Relaxed structures from a DFT study of these cases:
- an O vacancy with added F near the interface of amorphous Al2O3 on monolayer WSe2
- an O vacancy near the interface of amorphous Al2O3 on monolayer WSe2

They can include metastable forms and reference structures, such as a clean host or a free molecule. Learned potentials proposed many of the starting structures, and made any amorphous part.

A periodic cell (Al64FH8O99Se32W16, charge +1), relaxed in r2SCAN+rVV10:
220
Lattice="13.1978 0 0 0 11.4296 0 0 0 19.3007" pbc="T T T"
Se 4.159 1.225 1.507
Se 7.479 1.229 1.516
Se 2.504 4.067 1.528
Se 5.819 4.065 1.522
Se 0.856 6.927 1.534
Se 4.167 6.908 1.496
Se 7.478 6.912 1.505
Se 2.507 9.792 1.504
Se 5.815 9.792 1.476
Se 9.124 9.792 1.511
Se 12.408 9.802 1.527
Se 0.877 1.21 1.559
Se 10.767 1.209 1.575
Se 9.107 4.082 1.571
Se 12.402 4.09 1.583
Se 10.764 6.944 1.552
W 4.175 8.824 3.144
W 2.529 0.269 3.188
W 5.814 0.268 3.16
W 9.104 0.257 3.198
W 12.425 0.26 3.22
W 0.873 3.121 3.223
W 4.161 3.122 3.19
W 7.459 3.119 3.208
W 10.754 3.12 3.232
W 2.526 5.971 3.184
W 5.817 5.976 3.177
W 9.114 5.986 3.212
W 12.406 5.99 3.223
W 0.862 8.841 3.181
W 7.455 8.831 3.151
W 10.765 8.843 3.202
Se 4.179 1.213 4.85
Se 0.881 6.936 4.842
Se 4.175 6.935 4.836
Se 7.452 6.946 4.843
Se 2.543 9.775 4.81
Se 5.806 9.79 4.807
Se 9.079 9.771 4.83
Se 0.885 1.211 4.878
Se 7.448 1.205 4.859
Se 10.753 1.198 4.884
Se 2.525 4.077 4.877
Se 5.804 4.079 4.859
Se 9.098 4.075 4.889
Se 12.415 4.077 4.895
Se 10.757 6.949 4.885
Se 12.421 9.785 4.869
H 2.076 10.534 6.986
H 1.631 7.325 7.057
H 9.693 6.467 7.514
O 12.397 0.444 7.741
H 7.103 7.902 7.704
O 6.905 8.912 7.683
O 9.815 10.183 7.798
O 9.532 5.614 7.925
O 1.691 10.36 7.857
F 9.317 1.287 8.005
O 1.367 2.148 8.002
O 1.473 7.429 8.009
Al 10.691 0.227 8.13
O 7.063 3.645 8.103
O 6.899 6.31 8.172
O 11.709 3.149 8.33
O 12.104 5.931 8.331
O 12.232 8.874 8.25
O 4.155 1.781 8.397
O 4.289 7.4 8.381
Al 13.165 10.397 8.439
O 6.545 1.304 8.499
Al 5.473 2.987 8.534
O 4.423 4.473 8.47
Al 8.285 9.709 8.522
Al 12.963 2.05 8.55
Al 10.951 4.67 8.718
Al 8.017 5.049 8.713
Al 5.315 5.981 8.707
Al 12.979 7.29 8.704
Al 5.386 8.793 8.715
O 4.43 10.26 8.723
Al 8.041 2.283 8.785
Al 5.131 0.428 9.079
Al 2.574 1.861 9.13
O 9.319 3.592 9.112
Al 2.721 7.204 9.258
Al 10.741 9.221 9.273
O 9.119 8.477 9.499
Al 2.527 10.19 9.466
O 11.237 10.95 9.712
O 2.495 5.642 10.019
O 0.714 10.018 10.009
O 7.864 10.621 9.976
O 2.718 0.362 10.136
O 6.3 8.279 10.101
Al 3.751 4.361 10.213
O 13.105 1.603 10.343
O 2.976 8.633 10.316
O 0.501 7.291 10.375
O 2.52 3.018 10.508
O 5.381 3.312 10.466
O 5.112 5.876 10.534
O 7.996 2.059 10.596
O 7.76 4.869 10.606
O 10.612 5.249 10.556
O 11.426 8.313 10.68
O 5.138 0.668 10.812
Al 9.153 3.726 10.874
Al 8.091 8.931 11.064
Al 11.872 0.494 11.207
Al 1.09 5.78 11.163
Al 10.492 6.91 11.231
Al 13.114 8.957 11.222
Al 8.562 0.211 11.325
O 0.038 4.316 11.282
Al 6.305 1.892 11.433
Al 0.95 2.672 11.514
Al 6.192 4.728 11.49
O 10.171 0.908 11.625
Al 5.704 7.577 11.572
Al 3.557 0.568 11.746
O 8.896 7.393 11.791
Al 11.62 4.586 12.11
Al 2.937 8.607 12.114
O 9.168 10.011 12.067
O 10.313 3.352 12.154
O 12.176 10.31 12.173
O 6.722 8.921 12.334
O 7.149 0.572 12.405
O 1.206 8.824 12.522
O 3.57 10.306 12.516
O 1.768 0.943 12.612
O 6.592 3.322 12.637
O 1.887 6.162 12.62
O 11.535 6.394 12.603
O 6.437 6.256 12.65
O 4.307 7.644 12.665
O 12.367 1.484 12.755
O 4.172 1.865 12.88
O 4.388 4.704 13.015
O 1.688 3.385 13.121
Al 10.606 10.009 13.107
Al 8.098 6.742 13.198
Al 10.471 1.796 13.26
O 8.774 5.233 13.597
Al 0.326 0.522 13.674
O 12.097 4.166 13.793
Al 2.568 5.045 13.787
Al 4.955 6.303 13.827
Al 2.673 1.945 13.949
O 8.649 2.216 13.864
Al 5.122 3.166 13.899
Al 7.915 3.81 13.998
Al 6.908 9.416 13.985
O 10.461 0.016 14.082
Al 7.442 0.965 14.072
Al 11.662 6.947 14.266
O 10.793 8.581 14.268
Al 0.997 8.902 14.254
Al 3.762 10.344 14.264
Al 0.382 3.537 14.425
O 7.835 7.962 14.457
O 0.333 10.485 14.724
O 7.716 10.791 14.728
O 6.035 1.7 14.886
O 0.824 1.831 14.922
O 6.407 4.218 14.905
O 3.512 6.132 14.884
O 0.043 7.578 14.922
O 2.676 9.052 14.882
O 5.329 9.8 14.856
O 3.17 0.431 14.956
O 10.903 2.219 15.017
O 3.574 3.2 14.99
O 1.309 4.876 15.091
Al 11.086 3.971 15.323
O 11.025 5.85 15.498
O 5.809 6.844 15.471
Al 10.463 0.572 15.77
O 9.327 4.064 16.01
Al 10.401 8.846 16.062
Al 7.489 7.494 16.179
O 12.692 3.564 16.257
O 8.8 1.104 16.437
Al 4.347 6.406 16.379
O 9.739 10.363 16.483
Al 8.053 10.823 16.509
O 12.076 0.428 16.554
Al 6.503 4.612 16.614
O 9.323 7.581 16.567
Al 0.03 10.489 16.581
Al 3.039 0.509 16.736
Al 5.947 1.667 16.661
Al 0.085 1.789 16.7
Al 9.572 5.808 16.712
Al 2.849 8.921 16.707
Al 5.549 10.001 16.656
Al 3.525 3.465 16.758
Al 0.781 4.761 16.765
Al 0.012 7.727 16.756
O 11.985 9.002 16.825
O 7.052 9.114 16.847
O 7.678 5.856 16.978
O 6.429 0.05 17.113
O 1.321 0.442 17.122
Al 8.818 2.719 17.069
O 4.745 4.774 17.066
O 1.166 9.082 17.058
O 3.844 10.366 17.086
O 4.21 1.833 17.176
O 7.011 2.997 17.269
O 3.787 7.672 17.349
O 1.934 3.6 17.406
O 0.251 6.219 17.498
O 10.431 5.369 18.189
H 11.336 5.7 18.247
O 10.084 2.761 18.276
O 12.577 2.116 18.408
H 11.558 2.29 18.358
H 10.296 3.727 18.411
H 12.946 2.846 18.929

A periodic cell (Al64FH8O99Se32W16, charge +1), relaxed in r2SCAN+rVV10:
220
Lattice="13.1978 0 0 0 11.4296 0 0 0 19.3007" pbc="T T T"
Se 4.202 1.031 1.521
Se 7.519 1.036 1.53
Se 2.547 3.876 1.538
Se 5.859 3.876 1.535
Se 4.21 6.717 1.503
Se 7.523 6.728 1.525
Se 2.548 9.6 1.511
Se 5.862 9.598 1.497
Se 9.168 9.603 1.536
Se 12.446 9.613 1.548
Se 0.915 1.019 1.571
Se 10.805 1.031 1.576
Se 9.149 3.898 1.579
Se 12.442 3.917 1.608
Se 0.895 6.739 1.553
Se 10.807 6.759 1.578
W 2.571 0.07 3.199
W 5.855 0.075 3.177
W 9.147 0.071 3.215
W 12.461 0.076 3.233
W 0.918 2.933 3.234
W 4.202 2.931 3.202
W 7.5 2.93 3.218
W 10.792 2.936 3.243
W 2.572 5.78 3.195
W 5.86 5.787 3.191
W 9.154 5.798 3.233
W 12.447 5.807 3.25
W 4.211 8.63 3.154
W 7.503 8.641 3.178
W 0.908 8.657 3.198
W 10.806 8.657 3.228
Se 4.218 6.742 4.846
Se 2.588 9.58 4.834
Se 5.837 9.593 4.82
Se 0.93 1.021 4.883
Se 4.218 1.022 4.863
Se 7.486 1.016 4.871
Se 10.789 1.021 4.894
Se 2.57 3.888 4.888
Se 5.845 3.89 4.873
Se 9.135 3.883 4.899
Se 12.458 3.885 4.909
Se 0.933 6.749 4.855
Se 7.488 6.755 4.87
Se 10.796 6.761 4.911
Se 9.127 9.589 4.866
Se 12.467 9.603 4.889
H 1.238 7.352 7.032
H 1.843 10.732 6.975
H 9.547 6.062 7.39
O 12.458 0.509 7.667
H 7.297 8.367 7.798
O 6.873 9.252 7.822
O 1.529 10.367 7.81
F 9.18 1.609 7.918
O 1.435 2.332 7.948
O 9.395 5.283 7.932
O 9.621 10.654 7.911
O 1.152 7.484 7.997
O 4.106 7.477 8.124
Al 10.759 0.821 8.17
O 6.802 6.135 8.183
O 6.956 3.4 8.308
O 6.813 0.577 8.397
O 4.301 1.905 8.408
O 11.423 2.749 8.42
O 11.989 5.724 8.397
O 12.002 8.919 8.363
Al 7.902 10.641 8.436
Al 13.051 2.066 8.497
Al 5.185 8.879 8.522
Al 13.012 10.441 8.497
O 4.286 4.745 8.572
O 4.27 10.352 8.605
Al 5.278 3.333 8.737
Al 12.682 7.243 8.725
Al 7.861 4.936 8.842
Al 10.781 4.506 8.883
Al 5.277 6.293 8.927
Al 5.138 0.435 8.996
Al 2.591 7.295 9.03
Al 2.627 2.006 9.109
Al 8.02 2.244 9.085
Al 10.506 9.616 9.088
Al 2.424 10.27 9.39
O 9.196 3.585 9.571
O 11.333 11.155 9.664
O 2.229 5.838 9.916
O 5.829 7.994 9.85
O 9.711 8.293 9.863
O 2.662 0.463 10.031
O 0.668 10.043 9.997
O 2.835 8.653 10.191
O 8.226 10.437 10.165
O 13.178 1.715 10.27
Al 3.532 4.622 10.268
O 2.46 3.161 10.476
O 13.156 7.35 10.468
O 5.232 3.361 10.553
O 5.084 0.595 10.733
O 7.689 1.685 10.684
O 7.529 4.987 10.677
O 10.541 5.422 10.656
O 4.865 5.893 10.691
Al 11.934 0.704 11.184
Al 0.903 5.937 11.153
Al 8.462 8.914 11.16
Al 9.132 4.354 11.289
O 13.189 4.392 11.272
Al 10.647 7.21 11.269
Al 13.109 9.192 11.376
Al 8.49 0.234 11.52
Al 0.896 2.757 11.535
Al 5.676 7.594 11.527
Al 6.084 1.775 11.63
Al 5.973 4.696 11.639
Al 3.486 0.566 11.675
O 10.186 0.863 11.681
O 11.388 8.83 11.725
O 9.018 7.392 11.947
Al 2.934 8.627 11.998
O 6.828 8.863 12.051
O 10.379 3.402 12.177
Al 11.652 4.656 12.186
O 12.616 10.797 12.243
O 3.554 10.31 12.403
O 1.922 6.155 12.518
O 1.245 8.806 12.532
O 9.005 10.04 12.511
O 6.992 0.387 12.609
O 1.835 0.973 12.558
O 12.497 1.794 12.679
O 6.563 3.251 12.689
O 6.381 6.306 12.675
O 11.598 6.417 12.651
O 4.305 7.741 12.654
O 4.288 1.83 12.808
O 4.453 4.725 13.05
O 1.75 3.416 13.092
O 8.694 5.058 13.136
Al 10.752 9.941 13.101
Al 10.53 1.854 13.246
Al 8.051 6.696 13.163
Al 0.281 0.455 13.496
Al 7.263 9.592 13.647
Al 2.57 5.069 13.74
O 8.683 2.144 13.789
O 12.168 4.24 13.841
Al 4.939 6.424 13.838
Al 2.71 1.916 13.912
Al 5.181 3.183 13.958
O 10.75 0.016 14.074
Al 8.003 3.753 14.066
Al 3.885 10.321 14.145
Al 7.467 0.954 14.198
Al 11.734 7.003 14.293
Al 1.113 8.903 14.282
Al 0.431 3.501 14.394
O 7.832 7.971 14.367
O 10.896 8.622 14.39
O 5.515 9.89 14.639
O 0.439 10.487 14.712
O 2.811 9.046 14.847
O 7.862 10.8 14.819
O 3.285 0.407 14.877
O 0.898 1.813 14.873
O 6.5 4.274 14.905
O 3.5 6.155 14.857
O 0.141 7.581 14.948
O 6.092 1.763 14.971
O 10.924 2.263 15.003
O 3.626 3.152 14.974
O 1.357 4.855 15.071
Al 11.156 4 15.323
O 11 5.871 15.468
O 5.775 6.917 15.489
Al 10.583 0.593 15.757
O 9.245 4.098 15.803
Al 7.491 7.585 16.11
Al 10.499 8.897 16.137
O 12.735 3.56 16.257
O 8.871 1.144 16.388
Al 4.325 6.386 16.375
Al 5.701 10.09 16.427
O 12.194 0.469 16.55
O 9.342 7.658 16.54
Al 0.14 10.518 16.545
Al 6.543 4.651 16.613
O 9.869 10.43 16.574
Al 8.171 10.846 16.571
Al 3.156 0.466 16.653
Al 6.014 1.707 16.742
Al 0.239 1.802 16.673
Al 3.553 3.428 16.736
Al 0.82 4.76 16.738
Al 9.566 5.891 16.657
Al 2.961 8.908 16.671
Al 0.121 7.752 16.779
O 7.119 9.162 16.848
O 7.704 5.925 16.909
O 12.089 9.017 16.891
Al 8.879 2.763 16.99
O 4.77 4.749 17.028
O 1.278 9.112 17.016
O 4.004 10.33 16.974
O 6.53 0.092 17.116
O 1.455 0.439 17.087
O 4.264 1.819 17.186
O 7.084 3.053 17.297
O 1.95 3.552 17.366
O 3.662 7.553 17.391
O 0.281 6.21 17.484
O 10.188 2.816 18.136
O 10.412 5.391 18.115
H 11.325 5.709 18.161
H 11.737 2.298 18.328
H 10.371 3.776 18.329
O 12.732 2.109 18.406
H 13.106 2.841 18.919

A periodic cell (Al64FH8O99Se32W16, charge +1), relaxed in r2SCAN+rVV10:
220
Lattice="13.1978 0 0 0 11.4296 0 0 0 19.3007" pbc="T T T"
Se 4.146 1.002 1.534
Se 7.464 1.01 1.541
Se 5.805 3.847 1.546
Se 4.154 6.689 1.514
Se 7.469 6.699 1.534
Se 2.493 9.572 1.523
Se 5.805 9.572 1.506
Se 9.114 9.575 1.543
Se 0.861 0.99 1.587
Se 10.755 1.007 1.591
Se 2.492 3.847 1.551
Se 9.1 3.869 1.591
Se 12.386 3.889 1.625
Se 0.84 6.711 1.567
Se 10.755 6.73 1.59
Se 12.395 9.586 1.561
W 2.518 0.038 3.214
W 5.802 0.048 3.189
W 9.091 0.043 3.223
W 12.407 0.046 3.248
W 0.863 2.906 3.249
W 4.148 2.903 3.215
W 7.448 2.904 3.23
W 2.518 5.752 3.208
W 5.806 5.759 3.201
W 9.1 5.771 3.243
W 0.856 8.628 3.212
W 4.155 8.603 3.166
W 7.447 8.613 3.185
W 10.752 8.629 3.237
W 10.739 2.909 3.262
W 12.393 5.78 3.265
Se 5.784 9.565 4.831
Se 0.877 0.992 4.894
Se 4.165 0.993 4.876
Se 7.434 0.99 4.882
Se 10.73 0.987 4.91
Se 2.517 3.86 4.901
Se 5.792 3.862 4.884
Se 9.08 3.861 4.915
Se 12.405 3.86 4.926
Se 0.88 6.72 4.872
Se 4.165 6.714 4.856
Se 7.434 6.729 4.878
Se 10.74 6.735 4.922
Se 2.535 9.548 4.853
Se 9.07 9.558 4.869
Se 12.412 9.571 4.902
H 1.292 7.437 7.024
H 1.768 10.993 7.038
H 9.53 6.182 7.423
O 12.394 0.584 7.666
H 7.253 8.246 7.834
O 6.867 9.153 7.814
O 1.496 10.485 7.811
O 1.42 2.281 7.936
O 9.59 10.519 7.881
F 9.292 1.583 8.015
O 9.406 5.389 7.951
O 1.213 7.597 7.984
Al 10.686 0.541 8.07
O 4.116 7.456 8.121
O 6.809 6.161 8.187
O 6.77 0.461 8.326
O 7.01 3.4 8.31
O 4.313 1.898 8.398
O 11.576 3.123 8.387
O 11.974 5.948 8.36
O 12.028 8.995 8.366
Al 7.86 10.556 8.429
Al 13 2.177 8.479
Al 5.173 8.866 8.517
Al 13.007 10.535 8.539
O 4.325 4.719 8.562
O 4.241 10.331 8.591
Al 5.322 3.306 8.73
Al 12.756 7.378 8.726
Al 7.888 4.977 8.843
Al 10.858 4.678 8.858
Al 5.282 6.281 8.93
Al 5.133 0.41 8.974
Al 2.612 7.31 9.039
Al 2.627 1.998 9.087
Al 8.142 2.337 9.124
Al 10.503 9.547 9.127
Al 2.425 10.285 9.375
O 9.238 3.666 9.573
O 11.299 11.129 9.641
O 2.24 5.833 9.882
O 5.807 8.001 9.866
O 9.687 8.235 9.867
O 2.676 0.47 10.03
O 0.678 10.079 10.009
O 8.258 10.415 10.149
O 13.151 1.723 10.243
Al 3.538 4.613 10.237
O 2.84 8.667 10.195
O 2.464 3.161 10.452
O 5.275 3.34 10.546
O 0.049 7.41 10.466
O 7.706 1.666 10.639
O 5.098 0.586 10.716
O 7.543 5.016 10.68
O 10.58 5.47 10.659
O 4.865 5.875 10.687
Al 0.934 5.957 11.139
Al 11.928 0.729 11.17
Al 8.473 8.912 11.178
O 0.015 4.417 11.259
Al 9.164 4.406 11.287
Al 10.653 7.223 11.276
Al 13.134 9.197 11.373
Al 8.506 0.229 11.5
Al 0.892 2.764 11.515
Al 5.686 7.609 11.539
Al 6.097 1.784 11.593
Al 5.983 4.7 11.633
Al 3.503 0.567 11.666
O 10.191 0.89 11.663
O 11.396 8.849 11.667
O 9.045 7.411 11.99
Al 2.945 8.635 12.002
O 6.843 8.875 12.058
O 10.397 3.434 12.171
Al 11.682 4.681 12.176
O 12.594 10.806 12.242
O 3.574 10.316 12.404
O 1.96 6.173 12.498
O 1.26 8.833 12.543
O 9.034 10.06 12.496
O 7.01 0.404 12.585
O 1.842 0.972 12.551
O 11.645 6.448 12.641
O 12.513 1.813 12.66
O 6.584 3.255 12.678
O 6.392 6.318 12.674
O 4.318 7.75 12.661
O 4.297 1.837 12.795
O 4.473 4.728 13.046
O 1.761 3.425 13.073
O 8.708 5.074 13.136
Al 10.787 9.973 13.076
Al 10.538 1.879 13.236
Al 8.057 6.708 13.18
Al 0.287 0.471 13.489
Al 2.589 5.077 13.726
Al 7.258 9.601 13.661
O 8.698 2.159 13.781
O 12.187 4.26 13.831
Al 4.954 6.426 13.84
Al 2.719 1.924 13.898
Al 5.193 3.185 13.945
Al 8.005 3.761 14.043
O 10.764 0.045 14.059
Al 3.899 10.335 14.144
Al 7.477 0.969 14.175
Al 11.763 7.023 14.287
Al 1.131 8.926 14.29
Al 0.447 3.514 14.381
O 7.834 7.989 14.374
O 10.93 8.647 14.365
O 5.529 9.904 14.641
O 0.449 10.507 14.709
O 7.874 10.822 14.807
O 3.299 0.42 14.872
O 0.908 1.827 14.861
O 6.514 4.287 14.893
O 3.515 6.16 14.853
O 0.165 7.598 14.95
O 2.828 9.062 14.853
O 6.107 1.776 14.958
O 10.941 2.286 14.99
O 3.636 3.16 14.961
O 1.372 4.868 15.054
Al 11.172 4.021 15.313
O 11.022 5.894 15.457
O 5.789 6.923 15.492
Al 10.599 0.616 15.745
O 9.272 4.12 15.806
Al 7.506 7.601 16.117
Al 10.517 8.915 16.114
O 12.75 3.579 16.247
O 8.894 1.165 16.386
Al 4.334 6.398 16.374
Al 5.716 10.108 16.432
O 12.207 0.492 16.544
O 9.362 7.675 16.523
Al 0.151 10.54 16.542
Al 3.171 0.484 16.648
Al 6.559 4.67 16.601
Al 9.587 5.907 16.648
O 9.885 10.447 16.55
Al 8.19 10.87 16.56
Al 6.032 1.726 16.731
Al 0.254 1.824 16.667
Al 3.567 3.441 16.723
Al 0.836 4.777 16.723
Al 2.975 8.926 16.676
Al 0.137 7.771 16.779
O 7.136 9.181 16.847
O 7.722 5.942 16.906
O 12.103 9.035 16.88
Al 8.898 2.785 16.988
O 4.784 4.76 17.02
O 1.291 9.134 17.017
O 4.02 10.348 16.976
O 6.548 0.113 17.108
O 1.468 0.459 17.081
O 4.282 1.835 17.176
O 7.101 3.072 17.284
O 1.963 3.565 17.349
O 3.674 7.567 17.389
O 0.303 6.226 17.476
O 10.203 2.836 18.141
O 10.432 5.413 18.108
H 11.345 5.73 18.159
H 11.753 2.321 18.329
H 10.386 3.795 18.333
O 12.749 2.13 18.401
H 13.128 2.854 18.922

A periodic cell (Al64FH8O99Se32W16, charge +1), relaxed in r2SCAN+rVV10:
220
Lattice="13.1978 0 0 0 11.4296 0 0 0 19.3007" pbc="T T T"
Se 4.112 1.05 1.526
Se 7.429 1.056 1.535
Se 2.456 3.894 1.541
Se 5.769 3.895 1.538
Se 4.12 6.739 1.508
Se 7.432 6.747 1.528
Se 2.459 9.621 1.52
Se 5.77 9.62 1.502
Se 9.077 9.623 1.539
Se 0.824 1.037 1.577
Se 10.72 1.053 1.584
Se 9.064 3.915 1.583
Se 12.348 3.934 1.615
Se 0.803 6.759 1.557
Se 10.716 6.779 1.581
Se 12.357 9.634 1.554
W 2.481 0.093 3.206
W 5.766 0.096 3.184
W 9.057 0.091 3.219
W 12.373 0.094 3.242
W 0.825 2.952 3.239
W 4.113 2.95 3.206
W 7.412 2.951 3.221
W 2.482 5.799 3.196
W 5.769 5.806 3.195
W 9.064 5.818 3.236
W 0.817 8.676 3.203
W 4.123 8.652 3.163
W 7.41 8.661 3.181
W 10.716 8.677 3.231
W 10.703 2.955 3.255
W 12.355 5.825 3.253
Se 4.127 6.76 4.849
Se 2.496 9.602 4.839
Se 5.751 9.615 4.832
Se 0.841 1.042 4.891
Se 4.129 1.043 4.869
Se 7.398 1.04 4.877
Se 10.7 1.033 4.907
Se 2.479 3.907 4.891
Se 5.756 3.909 4.876
Se 9.043 3.906 4.907
Se 12.369 3.907 4.918
Se 0.842 6.765 4.855
Se 7.398 6.775 4.871
Se 10.704 6.781 4.914
Se 9.033 9.606 4.863
Se 12.377 9.619 4.895
H 1.254 7.326 6.995
H 1.915 10.596 7.032
H 9.551 6.149 7.392
O 12.423 0.529 7.678
H 7.269 8.149 7.845
O 6.893 9.061 7.823
O 1.432 2.248 7.934
O 9.42 5.367 7.935
O 1.558 10.352 7.893
O 9.609 10.479 7.875
F 9.306 1.538 8.033
O 1.206 7.507 7.955
Al 10.708 0.498 8.075
O 4.136 7.391 8.119
O 6.811 6.132 8.165
O 6.727 0.341 8.285
O 7.05 3.361 8.296
O 11.988 5.904 8.342
O 4.325 1.821 8.389
O 11.586 3.08 8.378
O 12.049 8.969 8.374
Al 7.869 10.494 8.415
Al 13.015 2.137 8.479
O 4.358 4.641 8.514
Al 5.205 8.789 8.531
Al 13.057 10.488 8.547
Al 5.354 3.224 8.699
Al 12.754 7.341 8.715
O 4.241 10.221 8.681
Al 10.87 4.643 8.845
Al 7.899 4.962 8.82
Al 5.29 6.215 8.935
Al 5.125 0.325 8.99
Al 2.614 7.213 8.99
Al 2.636 1.908 9.074
Al 8.203 2.347 9.138
Al 10.522 9.525 9.134
Al 2.451 10.164 9.501
O 9.279 3.671 9.576
O 11.295 11.109 9.657
O 2.217 5.722 9.817
O 5.821 7.92 9.887
O 9.704 8.213 9.869
O 2.687 0.403 10.037
O 0.676 10.055 10.056
O 8.272 10.394 10.141
O 13.156 1.696 10.245
Al 3.543 4.521 10.162
O 2.773 8.474 10.25
O 2.483 3.087 10.436
O 5.304 3.291 10.517
O 0.029 7.361 10.459
O 7.713 1.64 10.609
O 5.113 0.559 10.721
O 7.547 4.997 10.653
O 10.602 5.471 10.662
O 4.806 5.797 10.663
Al 0.925 5.907 11.062
Al 11.92 0.723 11.17
Al 8.496 8.912 11.186
O 0.039 4.392 11.28
Al 9.176 4.425 11.286
Al 10.671 7.222 11.279
Al 13.119 9.204 11.409
Al 8.514 0.217 11.491
Al 0.933 2.698 11.522
Al 6.103 1.773 11.567
Al 5.974 4.692 11.595
Al 5.684 7.674 11.578
Al 3.518 0.512 11.671
O 10.188 0.9 11.663
O 11.391 8.851 11.673
O 9.059 7.411 11.996
Al 2.743 8.074 12.048
O 6.855 8.906 12.064
O 10.397 3.442 12.167
Al 11.688 4.682 12.173
O 12.578 10.81 12.268
O 2.059 6.31 12.384
O 3.53 10.303 12.378
O 1.808 1.042 12.518
O 9.05 10.069 12.491
O 7.024 0.416 12.578
O 6.404 6.32 12.637
O 11.66 6.453 12.65
O 1.197 8.79 12.588
O 12.496 1.819 12.661
O 6.585 3.26 12.659
O 4.338 7.718 12.716
O 4.295 1.843 12.785
O 1.784 3.489 13.05
O 4.473 4.725 13.038
O 8.707 5.076 13.121
Al 10.791 9.993 13.084
Al 10.54 1.892 13.237
Al 8.062 6.71 13.176
Al 0.274 0.5 13.497
Al 2.628 5.089 13.696
Al 7.232 9.608 13.678
O 8.7 2.174 13.781
O 12.183 4.265 13.823
Al 2.729 1.924 13.885
Al 5.184 3.17 13.923
Al 5.01 6.389 13.858
Al 7.969 3.76 13.991
O 10.754 0.064 14.07
Al 3.874 10.288 14.074
Al 7.486 0.976 14.168
Al 11.768 7.048 14.292
Al 1.111 8.976 14.322
Al 0.459 3.553 14.363
O 7.822 7.987 14.373
O 10.933 8.67 14.373
O 5.517 9.896 14.625
O 0.441 10.555 14.727
O 3.291 0.402 14.841
O 0.922 1.867 14.843
O 3.534 6.159 14.835
O 7.869 10.829 14.807
O 6.115 1.795 14.943
O 3.635 3.166 14.947
O 6.505 4.316 14.867
O 2.809 9.053 14.868
O 10.94 2.306 14.994
O 1.364 4.942 14.999
O 0.159 7.632 14.974
Al 11.172 4.042 15.309
O 11.034 5.916 15.457
O 5.799 6.913 15.508
Al 10.6 0.642 15.754
O 9.295 4.15 15.825
Al 7.516 7.613 16.125
Al 10.519 8.94 16.122
O 12.769 3.618 16.222
O 8.888 1.186 16.383
Al 4.326 6.406 16.372
Al 5.709 10.124 16.411
O 9.368 7.692 16.525
Al 3.175 0.488 16.614
O 12.211 0.536 16.555
Al 6.561 4.696 16.581
O 9.883 10.47 16.559
Al 0.152 10.583 16.564
Al 8.186 10.888 16.561
Al 6.036 1.744 16.717
Al 0.269 1.87 16.659
Al 3.575 3.449 16.707
Al 0.848 4.828 16.685
Al 9.6 5.919 16.653
Al 2.969 8.943 16.683
Al 0.134 7.809 16.798
O 7.129 9.196 16.839
O 7.733 5.955 16.91
O 12.1 9.072 16.897
Al 8.902 2.809 16.983
O 4.785 4.769 17.009
O 1.288 9.175 17.036
O 4.02 10.359 16.977
O 6.542 0.128 17.093
O 1.476 0.499 17.072
O 4.283 1.844 17.153
O 7.1 3.095 17.263
O 1.964 3.603 17.303
O 3.651 7.568 17.384
O 0.317 6.257 17.475
O 10.197 2.853 18.149
O 10.448 5.437 18.116
H 11.362 5.749 18.165
H 11.759 2.357 18.32
H 10.383 3.812 18.339
O 12.759 2.19 18.39
H 13.123 2.929 18.9
